[r2SCAN meta-GGA] (110)-oriented half-Heusler ThPtSn surface, top layer ThPtSn, then ThPtSn, from the bulk band edges: CBM depth below vacuum = 3.08 eV